Simulation summary

Compound & Symmetry & Functional & Remark & Highest optical phonon frequency at Γ [cm-1] \\
\hline
Zn$_{6}$S$_{5}$Te & C2 & PBEsol & without LO-TO splitting & 326 \\
Cu$_{2}$ScSi & Cmcm & PBEsol & without LO-TO splitting & 371 \\
SnIrTe$_{4}$ & C2/m & PET-MAD-S 1.6 (machine-learned potential) & without LO-TO splitting & 154 \\
Cu$_{7}$Ni$_{3}$ & C2/m & EAM (force field) & without LO-TO splitting & 266 \\
Pb4SnSe2Te3 & Cm & PET-OMAD-S (machine-learned potential) & without LO-TO splitting & 119 \\
Pd$_{4}$W & I4/m & EAM (force field) & without LO-TO splitting & 178 \\
Ni$_{2}$ZrMg & Amm2 & PBEsol & without LO-TO splitting & 293 \\
In5Sn & R32 & PBEsol & without LO-TO splitting & 120 \\
GaCoSc$_{2}$ & Fm$\bar{3}$m & MACE-MPA-0 (machine-learned potential) & not the ground state; without LO-TO splitting & 210 \\
V$_{2}$TiSe$_{6}$ & C2/m & rVV10 & without LO-TO splitting & 302 \\
LaY4Al5 & P4/mmm & PBEsol & without LO-TO splitting & 236 \\
Hg2Zn3Se3Te2 & R3m & Stillinger-Weber (force field) & without LO-TO splitting & 312 \\
KNaPH & P3m1 & PBEsol & without LO-TO splitting & 2106 \\
LaCaPTe & R3m & PBEsol & without LO-TO splitting & 235 \\
CsMgInAs2 & C2/m & PET-MAD-S 1.6 (machine-learned potential) & without LO-TO splitting & 293 \\
TaHfGe & P4/nmm & PET-MAD-S 1.6 (machine-learned potential) & without LO-TO splitting & 233 \\
Nb2WCrC2 & P4mm & PET-OMat-S (machine-learned potential) & without LO-TO splitting & 650 \\
BiTi$_{3}$ & I4/mcm & PBEsol & without LO-TO splitting & 322 \\
Al$_{3}$Ga$_{2}$P$_{4}$As & Imm2 & PET-OMat-S+D3(BJ) (machine-learned potential) & without LO-TO splitting & 468 \\
GaIrSc & P$\bar{6}$2m & PET-OMat-S (machine-learned potential) & without LO-TO splitting & 239 \\
SnCd$_{4}$S$_{3}$Te$_{2}$ & R3m & PBEsol & without LO-TO splitting & 228 \\
Mo$_{3}$ZrC$_{2}$N$_{2}$ & C2/m & PBEsol & without LO-TO splitting & 683 \\
ZnMn$_{2}$V & P4/mmm & r2SCAN & doubtful; without LO-TO splitting & 242 \\
Ni$_{3}$Ti$_{3}$GeSi$_{2}$ & P$\bar{6}$2m & MACE-MPA-0 (machine-learned potential) & without LO-TO splitting & 374 \\
LaZrPd2 & P4/mmm & PBEsol & without LO-TO splitting & 172 \\
BiInS3 & Pnma & PET-MAD-S 1.6 (machine-learned potential) & without LO-TO splitting & 319 \\
PtCaGe & Imm2 & PET-OMAD-S (machine-learned potential) & without LO-TO splitting & 230 \\
Mo$_{2}$V$_{6}$Nb & C2/m & PBEsol & without LO-TO splitting & 281 \\
Sc2Co2Zn & Immm & PET-OMat-S (machine-learned potential) & without LO-TO splitting & 267 \\
LaLi$_{2}$NaP$_{2}$ & P$\bar{3}$m1 & PBEsol & without LO-TO splitting & 402 \\
HgCu$_{2}$GeS$_{2}$Se$_{2}$ & Fmm2 & PET-MAD-S 1.6+D3(BJ) (machine-learned potential) & without LO-TO splitting & 329 \\
SrCo2Ga2 & P4/nmm & MACE-MPA-0 (machine-learned potential) & without LO-TO splitting & 225 \\